DFT results

Bi4P2Se3 (space group P-3m1, trigonal) was studied in DFT-LDA, where its electron effective mass equals 0.11 m₀.

CsAlS2 (space group C2/c) (-0.75% uniaxial strain along [010]) was studied in HLE17, where its electron effective mass equals 0.40 m₀.

Within r²SCAN, ZnMn2TiO6 (space group R3, rhombohedral) (+1.5% biaxial strain parallel to (0001)) (remark: doubtful: two programs disagree under PBEsol) is found to have an electron effective mass of 2.36 m₀.

KB2BiO6 (space group R-3, rhombohedral) was studied in SCAN, where its electron effective mass equals 1.04 m₀.

Within r²SCAN, BaPbHf2O6 (space group Pmm2, orthorhombic) is found to have an electron effective mass of 0.91 m₀.

Ag2CdSiS3Te (space group Cm, monoclinic) was studied in GGA-PBEsol, where its electron effective mass equals 0.14 m₀.

Within DFT-LDA, C3H5I5NNb (space group Pna21, orthorhombic) is found to have an electron effective mass of 2.32 m₀.

Within GGA-PBEsol, Mg2ZnBN3 (space group P63/mmc, hexagonal) (-0.75% biaxial strain parallel to (0001)) is found to have an electron effective mass of 0.22 m₀.

wurtzite ZnTe ([11-20] axis strained uniaxially by +2%) was studied in GLLB-SC, where its electron effective mass equals 0.10 m₀. Experimentally, unstrained ZnTe (cubic (Td), F-43m) has an electron mass of 0.12 m_e (single crystal).

Ge3Cl2Br4 (space group P-3m1, trigonal) (+2.4% biaxial strain parallel to (0001)) was studied in rev-vdW-DF2, where its electron effective mass equals 0.48 m₀.

SeO3 (space group Cmcm, orthorhombic) (at 2 GPa) was studied in HSE06+D3, where its electron effective mass equals 0.61 m₀.

Within DFT-LDA, KSrP (space group P4/nmm, tetragonal) is found to have an electron effective mass of 0.27 m₀.

KLiMnCl6 (space group P312) was studied in HSE (remark: doubtful), where its electron effective mass equals 5.90 m₀.

LaBaO2Br (space group I4mm, tetragonal) was studied in revTPSS, where its electron effective mass equals 0.49 m₀.

Within r²SCAN, AgAlS2 (space group P42/m, tetragonal) is found to have an electron effective mass of 1.23 m₀.

In4AlP4Sb (space group Imm2, orthorhombic) (at 2 GPa) was studied in DFT-LDA, where its electron effective mass equals 0.06 m₀.

Sn2TiO4 (space group P42/mbc) was studied in r²SCAN, where its electron effective mass equals 1.36 m₀.

Within rVV10, C14H12N2O4 (space group P-1) (at 1.5 GPa) (remark: doubtful: two programs disagree under rVV10) is found to have an electron effective mass of 2.51 m₀.

Within mTASK, Cs2InBiI6 (space group R3, rhombohedral) is found to have an electron effective mass of 0.16 m₀.

C4H8Cl2N8Zn (space group P21/c, monoclinic) (at 3 GPa) was studied in r2SCAN+D3(BJ), where its electron effective mass equals 2.20 m₀.

Within r2SCAN+rVV10, CH8N4O4Te (space group P-1, triclinic) (-1% biaxial strain parallel to (100)) is found to have an electron effective mass of 0.94 m₀.

Within r2SCAN+D3(BJ), SbNSe (space group P21/c, monoclinic) (+1% biaxial strain parallel to (001)) is found to have an electron effective mass of 0.73 m₀.

TlTaO4 (space group P2/c, monoclinic) was studied in r2SCAN+rVV10, where its electron effective mass equals 0.66 m₀.

Pt5PdS12 (space group C2/m, monoclinic) ([100] axis strained uniaxially by +1.6%) was studied in r2SCAN+D3(BJ), where its electron effective mass equals 0.33 m₀.

Within r²SCAN, GeSiO4 (space group Fdd2, orthorhombic) is found to have an electron effective mass of 0.50 m₀.

C6H14F2N2O10Sn2 (space group P-1, triclinic) (at 2 GPa) was studied in TASK (remark: doubtful), where its electron effective mass equals 3.20 m₀.

Bi12HfO20 (space group I23, cubic) (+3.6% biaxial strain parallel to (001)) was studied in TPSS, where its electron effective mass equals 0.59 m₀.

Within TASK, LT-TiPtGe ([110] axis strained by +1.5%, remaining dimensions unchanged) (remark: doubtful) is found to have an electron effective mass of 0.60 m₀.

BeCd6Te7 (space group R3, rhombohedral) was studied in r²SCAN, where its electron effective mass equals 0.11 m₀.

C5H3ClN2O2 (space group P1) (at 4 GPa) was studied in rVV10, where its electron effective mass equals 1.66 m₀.

C9H7N5 (space group P-1) (at 4.5 GPa) was studied in rVV10 (remark: doubtful: the cell isn't fully relaxed), where its electron effective mass equals 2.96 m₀.

Within r2SCAN+D4, C2H12N12O4 (space group C2/c, monoclinic) (at 4 GPa) is found to have an electron effective mass of 7.28 m₀.